First-principles data

optB86b-vdW on r2SCAN geometries predicts that Cd solute in MoSi2 (I4/mmm) (chemical potentials bounded by the elemental phases or spontaneous vacancy formation, competing compounds not considered) (remark: the same calculation in r2SCAN missed its lab check; may not be converged with the cell's size; this route is in doubt) has an activation energy for Si-vacancy-mediated diffusion at equilibrium under Mo-rich conditions, referenced to the most stable site of 2.37 eV and a Q (V_Si mechanism, equilibrium, Si-rich, from the most stable site) of 3.06 eV.